Formula & Symmetry & Theory & Remark & Result \\
\hline
orthorhombic CaCdTi4O8 & Amm2 & MACE-MPA-0 (machine-learned potential) & - & frequency of the lowest Γ-point optical mode (negative values denote imaginary frequencies) 63.43 cm⁻¹ \\
monoclinic Zr3TaC2 & C2/m & PBEsol & doubtful: the cells may differ in a second way, such as a distortion that only some of them made, so their differences needn't come from the stated change & relative energy E_rel (reference: P-3m1 ordering) -29.52 meV per atom \\